Simulation summary

According to HSE06 on r2SCAN geometries, an O atom (bonded to 1 Ga and 2 Zn; 3.91 Å from the defect) at interstitial H (charge -1; as a hydroxyl; nearest metals Zn at 2.6 Å, Zn at 2.6 Å, In at 2.7 Å, Ga at 2.8 Å and Ga at 3.1 Å) in InGaZnO4 (amorphous, low density, 4.75 g/cm³) (remark: such values missed their lab check; a learned potential made the glass; metals trap two of the electrons, and in HSE06 such forms are almost never as stable as charge +1) has a quadrupole coupling C_Q of ¹⁷O of 4.49 MHz.